formula & system & method & remark & log10(r_net / s⁻¹) per site at 150 °C, competing reactions neglected & log10(r_net / s⁻¹) per site at 250 °C, competing reactions neglected & log10(r_net / s⁻¹) per site at 350 °C, competing reactions neglected \\
\hline
amorphous HfO2 with 6.7 OH/nm² & reaction [C4H9S]* + GaMe3 → Me* + [C4H9S]GaMe2 (GaMe3 = trimethylgallium) at a full inhibitor layer of butanethiol (bound by BuSH + OH* → C4H9S* + H2O; 3.3 per nm²), 1.19 nm² supercell, gas pressure 10 Pa & transition-state theory on rev-vdW-DF2//r2SCAN+rVV10 & not checked against measurements; from a constrained structure, not a true saddle; one patch of a glass that a learned potential made; the products lie above the transition state; with estimated vibrations & -7.5 & -6.6 & -5.9 \\